First-principles data

| formula | space group | system | method | remark | result |
|---|---|---|---|---|---|
| AlCaSr2O4F(110) surface | No. 69 | - | r2SCAN | - | surface energy γ 1.2 J/m² |
| chalcopyrite ZnGeSb2 | No. 122 | - | HSEsol | - | computed electronic band gap 0.6 eV |
| TlHgCl3 | Pnma | (101) surface | r²SCAN+rVV10 | - | surface energy γ 0.3 J/m² |
| La-Al compound La2Al17 | No. 166 | (11-20) slab | r2SCAN | - | surface energy γ 0.9 J/m² |
| Er-Zr-Sn compound Er2Zr3Sn4 | No. 193 | - | r2SCAN | - | G-modulus 55 GPa; modulus of elasticity 137 GPa |
| Sc3MoO6 (scandium molybdenum oxide) | No. 206 | - | r²SCAN+U | - | volume per atom 12 Å³ per atom |
| Mg2Sn3O8 | P63mc | - | the study of doping limits (r²SCAN, against HSE06's band edges) | - | n-type Fermi-level limit below EC -0.27 eV; Fermi-level limit for hole doping, measured upward from the top of the valence band 2.07 eV |
| Ta-Be compound Ta2Be3 | No. 63 | (151) slab | r2SCAN | - | E_vac − EF 4.5 eV |
| Ta-Pd compound Ta3Pd | No. 223 | (221) slab | r2SCAN | - | surface energy γ 2.7 J/m² |
| TlTmTe2 | R-3m | - | HSE06 | 4f levels left out | computed electronic band gap 1.0 eV |
| ScZr2Ni | Cmcm | (010) surface | RPBE | on (010), with the saddle 2.16 eV below the gas | activation barrier Ea for dissociating gaseous N2 on the surface, calculated with the RPBE functional 0.00 eV |
| alpha-dibismuth trimolybdenum dodecaoxide | - | interstitial Li | r²SCAN, against HSE06's band edges | - | donor level below the CBM 0.79 eV; ionization energy of the deepest defect level, measured from the nearer band edge 0.79 eV |
| Y16Zn7PdS32 (yttrium zinc palladium sulfide) | No. 215 | (310) slab | r2SCAN | - | surface energy γ 0.7 J/m² |
| CuPt-ordered GaInP2 | No. 160 | - | derived from a search for surface states (r²SCAN+rVV10) | may differ on a face or cut of like energy | semi-local surface gap normalised to the bulk value, Eg,surf/Eg,bulk 100 % |
| tetragonal spinel cobalt manganite(110) surface | - | - | r²SCAN+U+rVV10 | - | surface energy γ 1.5 J/m² |
| SrAgHf7O16 | P1 | - | r2SCAN | - | bulk modulus 161 GPa |
| ZnMg2SeS2(110) surface | No. 36 | - | band alignment (HSE06, as a correction to r²SCAN+rVV10) | - | band-edge margin for hydrogen production at pH 7 with the HSE06 hybrid functional 0.88 eV; HSE06 driving force for water oxidation at pH 7 1.76 eV; min(HER margin, OER margin) at pH = 7 (HSE06, most stable surface) 0.88 eV |
| Ag16In8Al8OSe31 | P1 | - | HSEsol | - | volume per atom 25 Å³ per atom |
| AlSrSiN3 | No. 9 | - | r2SCAN | - | magnetic moment 0.0 μB/atom |
| scheelite scandium vanadate | - | O-site vacancy | the study of a defect (r²SCAN, against HSE06's band edges) | - | E_f(V_O) at EF = E_VBM + Eg/2 in the O-poor limit 0.03 eV |
| Ca4CdO5 (calcium cadmium oxide) | No. 87 | (001) slab | r2SCAN | - | E_vac − E_VBM 4.4 eV |
| Tb4CuS3 (terbium copper sulfide) | No. 65 | - | r2SCAN | another defect is cheaper | ΔE for the lowest-energy site swap of two unlike atoms 6.47 eV |
| AgSi23O48 | No. 1 | - | r2SCAN | - | volume per atom 13 Å³ per atom |
| BaZnP2O7 (barium zinc pyrophosphate) | No. 2 | (010) slab | r2SCAN | - | surface energy γ 0.4 J/m² |